The (110) surface of Rh4PdAl5 [P4/mmm] (4.2 Å film) was studied in hybrid DFT (HSE06), where its density of states within about 0.2 eV of the Fermi level equals 0.402 states/eV per atom.
Within HSE03, the NiAl₂(100) surface [I4/mmm] (6.0 Å film) (remark: doubtful) is found to have a density of states within about 0.2 eV of the Fermi level of 0.418 states/eV per atom.
the Sc₅Co(110) surface [C2/m] (12.4 Å film) was studied in DFT (r2SCAN), where its density of states within about 0.2 eV of the Fermi level equals 1.308 states/eV per atom.
the Zr₄CuSe₄S₄(001) surface [F-43m] (5.2 Å film) was studied in DFT (r2SCAN), where its density of states within about 0.2 eV of the Fermi level equals 0.462 states/eV per atom.
A (100) film of Y2Mo2Ge2C (about 9 Å thick (on the ordered crystal's own axes)) was studied in BEEF-vdW, where its density of states within about 0.2 eV of the Fermi level equals 0.549 states/eV per atom.
Hf₂TaSe₄Te₂ [C2/m] was studied in HSE06+D3(BJ), where its density of states within about 0.2 eV of the Fermi level equals 0.245 states/eV per atom.
Within r2SCAN-L, the NiTeS₂(11-20) surface [R-3m] (5.1 Å film) is found to have a density of states within about 0.2 eV of the Fermi level of 0.575 states/eV per atom.
Within DFT-LDA, CeTeCl [P4/nmm] is found to have a density of states within about 0.2 eV of the Fermi level of 3.885 states/eV per atom, a spin polarisation near the Fermi level of 98.27 % and a largest spin moment on one atom of 0.953 μB.